First-principles data

We ran r²SCAN on Pb2SnSTe2 (space group C2/m) and found that its calculated band gap is 0.24 eV.
When HfZr3NbN5 (space group Imm2) (+4.5% shear strain between [001] and [010]) is calculated with r²SCAN, the density of states within about 0.2 eV of the Fermi level is 0.354 states/eV per atom, the energy relative to the unstrained cell is 8.795 meV/atom and the shear stress is 5.253 GPa.